Calculated properties

Calculations on an isolated Cs⁰–Au⁰ atom pair (zero of energy at infinitely separated atoms, lowest electronic state obtained) with scalar-relativistic Hartree-Fock (remark: not checked against measurements) yield an interaction potential at an internuclear distance of 0.4 Å of 9118.7 eV, an interaction potential at an internuclear distance of 0.45 Å of 6388.1 eV, an interaction potential at an internuclear distance of 0.5 Å of 4635.6 eV, an interaction potential at an internuclear distance of 0.6 Å of 2601.4 eV, an interaction potential at an internuclear distance of 0.7 Å of 1513.8 eV and an interaction potential at an internuclear distance of 0.8 Å of 920.5 eV.

Calculations on an isolated pair of neutral Kr and Pd atoms (lowest electronic state found, relative to the separate atoms) with scalar-relativistic MP2 (remark: not checked against measurements) yield an interaction potential at an internuclear distance of 1 Å of 187.4 eV, an interaction potential at an internuclear distance of 1.1 Å of 116.4 eV, an interaction potential at an internuclear distance of 1.2 Å of 73.51 eV, an interaction potential at an internuclear distance of 1.3 Å of 46.87 eV, an interaction potential at an internuclear distance of 1.4 Å of 29.92 eV and an interaction potential at an internuclear distance of 1.5 Å of 18.93 eV.

Calculations on an isolated Al⁰–Fe⁰ atom pair (zero of energy at infinitely separated atoms, lowest electronic state obtained) with scalar-relativistic CCSD(T) (remark: not checked against measurements) yield an interaction potential at an internuclear distance of 1 Å of 56.65 eV, an interaction potential at an internuclear distance of 1.4 Å of 10.01 eV, an interaction potential at an internuclear distance of 1.5 Å of 6.447 eV, an interaction potential at an internuclear distance of 1.6 Å of 4.002 eV, an interaction potential at an internuclear distance of 2 Å of -0.244 eV and an interaction potential at an internuclear distance of 2.2 Å of -0.844 eV.

Calculations on an isolated H⁰–Ir⁰ atom pair (zero of energy at infinitely separated atoms, lowest electronic state obtained) with scalar-relativistic ωB97M-V (remark: not checked against measurements; lacks spin-orbit coupling, which matters here) yield an interaction potential at an internuclear distance of 1 Å of 4.890 eV, an interaction potential at an internuclear distance of 1.1 Å of 1.143 eV, an interaction potential at an internuclear distance of 1.2 Å of -1.068 eV and an interaction potential at an internuclear distance of 1.3 Å of -2.308 eV.

With scalar-relativistic r2SCAN, we obtain for an isolated S⁰–Fe⁰ atom pair (zero of energy at infinitely separated atoms, lowest electronic state obtained) (remark: not checked against measurements) an interaction potential at an internuclear distance of 0.5 Å of 821.6 eV, an interaction potential at an internuclear distance of 0.6 Å of 476.3 eV, an interaction potential at an internuclear distance of 0.7 Å of 278.1 eV, an interaction potential at an internuclear distance of 0.8 Å of 157.5 eV, an interaction potential at an internuclear distance of 0.9 Å of 91.52 eV and an interaction potential at an internuclear distance of 1 Å of 55.75 eV.

With scalar-relativistic CCSD(T), we obtain for an isolated pair of neutral Zr and Ru atoms (lowest electronic state found, relative to the separate atoms) (remark: not checked against measurements) an interaction potential at an internuclear distance of 1.8 Å of -5.160 eV and an interaction potential at an internuclear distance of 2 Å of -6.130 eV.

With scalar-relativistic Hartree-Fock, we obtain for an isolated He⁰–Pt⁰ atom pair (zero of energy at infinitely separated atoms, lowest electronic state obtained) (remark: not checked against measurements; lacks spin-orbit coupling, which matters here) an interaction potential at an internuclear distance of 2 Å of 0.510 eV, an interaction potential at an internuclear distance of 2.2 Å of 0.328 eV, an interaction potential at an internuclear distance of 2.4 Å of 0.214 eV and an interaction potential at an internuclear distance of 2.6 Å of 0.139 eV.

Calculations on an isolated pair of neutral Ge and Pd atoms (lowest electronic state found, relative to the separate atoms) with scalar-relativistic LDA (remark: not checked against measurements) yield an interaction potential at an internuclear distance of 0.3 Å of 9133.0 eV, an interaction potential at an internuclear distance of 0.35 Å of 6093.8 eV, an interaction potential at an internuclear distance of 0.4 Å of 4250.8 eV, an interaction potential at an internuclear distance of 0.45 Å of 3069.4 eV, an interaction potential at an internuclear distance of 0.5 Å of 2189.5 eV and an interaction potential at an internuclear distance of 0.6 Å of 1159.2 eV.

With scalar-relativistic LDA, we obtain for an isolated pair of neutral Ca and Hf atoms (lowest electronic state found, relative to the separate atoms) (remark: not checked against measurements; lacks spin-orbit coupling, which matters here) an interaction potential at an internuclear distance of 2.8 Å of -1.049 eV.

Calculations on an isolated neutral As–As atom pair (zero of energy at infinitely separated atoms, lowest electronic state obtained) with scalar-relativistic Hartree-Fock (remark: not checked against measurements) yield an interaction potential at an internuclear distance of 0.6 Å of 978.6 eV, an interaction potential at an internuclear distance of 0.7 Å of 560.1 eV, an interaction potential at an internuclear distance of 0.8 Å of 318.0 eV, an interaction potential at an internuclear distance of 0.9 Å of 190.2 eV, an interaction potential at an internuclear distance of 1 Å of 119.0 eV and an interaction potential at an internuclear distance of 1.1 Å of 76.61 eV.

With scalar-relativistic MP2, we obtain for an isolated pair of neutral Tc and Pt atoms (lowest electronic state found, relative to the separate atoms) (remark: not checked against measurements; lacks spin-orbit coupling, which matters here; far from CCSD(T), as second order isn't enough) an interaction potential at an internuclear distance of 1.6 Å of 9.185 eV.

Calculations on an isolated Be⁰–In⁰ atom pair (zero of energy at infinitely separated atoms, lowest electronic state obtained) with scalar-relativistic MP2 (remark: not checked against measurements) yield an interaction potential at an internuclear distance of 0.125 Å of 8973.5 eV, an interaction potential at an internuclear distance of 0.15 Å of 6531.3 eV, an interaction potential at an internuclear distance of 0.2 Å of 3880.9 eV, an interaction potential at an internuclear distance of 0.25 Å of 2476.8 eV, an interaction potential at an internuclear distance of 0.3 Å of 1635.6 eV and an interaction potential at an internuclear distance of 0.35 Å of 1118.7 eV.

With scalar-relativistic LDA, we obtain for an isolated Ar⁰–Hf⁰ atom pair (zero of energy at infinitely separated atoms, lowest electronic state obtained) (remark: not checked against measurements; lacks spin-orbit coupling, which matters here) an interaction potential at an internuclear distance of 2.8 Å of 0.003 eV, an interaction potential at an internuclear distance of 3 Å of -0.030 eV, an interaction potential at an internuclear distance of 3.25 Å of -0.037 eV and an interaction potential at an internuclear distance of 3.5 Å of -0.054 eV.

With scalar-relativistic ωB97M-V, we obtain for an isolated Ga⁰–Bi⁰ atom pair (zero of energy at infinitely separated atoms, lowest electronic state obtained) (remark: not checked against measurements) an interaction potential at an internuclear distance of 0.35 Å of 8919.2 eV, an interaction potential at an internuclear distance of 0.4 Å of 6156.5 eV, an interaction potential at an internuclear distance of 0.45 Å of 4361.3 eV, an interaction potential at an internuclear distance of 0.5 Å of 3117.8 eV, an interaction potential at an internuclear distance of 0.6 Å of 1654.8 eV and an interaction potential at an internuclear distance of 0.7 Å of 946.4 eV.

With scalar-relativistic Hartree-Fock, we obtain for an isolated S⁰–Cs⁰ atom pair (zero of energy at infinitely separated atoms, lowest electronic state obtained) (remark: not checked against measurements) an interaction potential at an internuclear distance of 1.2 Å of 84.45 eV, an interaction potential at an internuclear distance of 1.3 Å of 57.59 eV, an interaction potential at an internuclear distance of 1.4 Å of 39.13 eV, an interaction potential at an internuclear distance of 1.5 Å of 26.68 eV, an interaction potential at an internuclear distance of 1.6 Å of 18.37 eV and an interaction potential at an internuclear distance of 1.8 Å of 8.662 eV.

Calculations on an isolated Xe⁰–W⁰ atom pair (zero of energy at infinitely separated atoms, lowest electronic state obtained) with scalar-relativistic PBE0 (remark: not checked against measurements) yield an interaction potential at an internuclear distance of 0.9 Å of 498.3 eV, an interaction potential at an internuclear distance of 1 Å of 321.3 eV and an interaction potential at an internuclear distance of 1.1 Å of 211.1 eV.

Calculations on an isolated Mg⁰–P⁰ atom pair (zero of energy at infinitely separated atoms, lowest electronic state obtained) with scalar-relativistic MP2 (remark: not checked against measurements; less sure, as one determinant describes the pair poorly) yield an interaction potential at an internuclear distance of 2 Å of 0.855 eV and an interaction potential at an internuclear distance of 2.2 Å of -0.106 eV.

With scalar-relativistic MP2, we obtain for an isolated Ru⁰–La⁰ atom pair (zero of energy at infinitely separated atoms, lowest electronic state obtained) (remark: not checked against measurements) an interaction potential at an internuclear distance of 1.2 Å of 91.69 eV, an interaction potential at an internuclear distance of 1.3 Å of 53.11 eV and an interaction potential at an internuclear distance of 1.4 Å of 28.98 eV.

Calculations on an isolated C⁰–V⁰ atom pair (zero of energy at infinitely separated atoms, lowest electronic state obtained) with scalar-relativistic MP2 (remark: not checked against measurements) yield an interaction potential at an internuclear distance of 0.8 Å of 55.22 eV, an interaction potential at an internuclear distance of 0.9 Å of 29.34 eV, an interaction potential at an internuclear distance of 1 Å of 14.15 eV, an interaction potential at an internuclear distance of 1.1 Å of 5.566 eV, an interaction potential at an internuclear distance of 1.2 Å of 0.553 eV and an interaction potential at an internuclear distance of 1.3 Å of -2.363 eV.

Calculations on an isolated Cl⁰–Se⁰ atom pair (zero of energy at infinitely separated atoms, lowest electronic state obtained) with scalar-relativistic ωB97M-V (remark: not checked against measurements) yield an interaction potential at an internuclear distance of 0.5 Å of 1140.2 eV, an interaction potential at an internuclear distance of 0.6 Å of 627.5 eV, an interaction potential at an internuclear distance of 0.7 Å of 374.6 eV, an interaction potential at an internuclear distance of 0.8 Å of 239.3 eV, an interaction potential at an internuclear distance of 0.9 Å of 158.0 eV and an interaction potential at an internuclear distance of 1 Å of 104.6 eV.

With scalar-relativistic Hartree-Fock, we obtain for an isolated Ca⁰–Ni⁰ atom pair (zero of energy at infinitely separated atoms, lowest electronic state obtained) (remark: not checked against measurements) an interaction potential at an internuclear distance of 1.1 Å of 44.64 eV, an interaction potential at an internuclear distance of 1.2 Å of 29.47 eV, an interaction potential at an internuclear distance of 1.3 Å of 19.96 eV, an interaction potential at an internuclear distance of 1.4 Å of 14.17 eV, an interaction potential at an internuclear distance of 1.5 Å of 10.74 eV and an interaction potential at an internuclear distance of 1.6 Å of 8.729 eV.

Calculations on an isolated F⁰–Rh⁰ atom pair (zero of energy at infinitely separated atoms, lowest electronic state obtained) with scalar-relativistic MP2 (remark: not checked against measurements) yield an interaction potential at an internuclear distance of 0.3 Å of 3085.3 eV, an interaction potential at an internuclear distance of 0.35 Å of 2105.3 eV, an interaction potential at an internuclear distance of 0.4 Å of 1498.1 eV, an interaction potential at an internuclear distance of 0.45 Å of 1095.3 eV, an interaction potential at an internuclear distance of 0.5 Å of 803.8 eV and an interaction potential at an internuclear distance of 0.6 Å of 430.8 eV.

Calculations on an isolated As⁰–Sb⁰ atom pair (zero of energy at infinitely separated atoms, lowest electronic state obtained) with scalar-relativistic CCSD(T) (remark: not checked against measurements) yield an interaction potential at an internuclear distance of 1.4 Å of 32.50 eV, an interaction potential at an internuclear distance of 1.5 Å of 20.30 eV, an interaction potential at an internuclear distance of 1.6 Å of 11.94 eV, an interaction potential at an internuclear distance of 1.8 Å of 2.414 eV, an interaction potential at an internuclear distance of 2 Å of -1.636 eV and an interaction potential at an internuclear distance of 2.2 Å of -2.968 eV.

With scalar-relativistic ωB97M-V, we obtain for an isolated Be⁰–Cd⁰ atom pair (zero of energy at infinitely separated atoms, lowest electronic state obtained) (remark: not checked against measurements) an interaction potential at an internuclear distance of 0.9 Å of 60.42 eV, an interaction potential at an internuclear distance of 1 Å of 39.28 eV, an interaction potential at an internuclear distance of 1.1 Å of 26.47 eV, an interaction potential at an internuclear distance of 1.2 Å of 18.38 eV, an interaction potential at an internuclear distance of 1.3 Å of 13.06 eV and an interaction potential at an internuclear distance of 1.4 Å of 9.438 eV.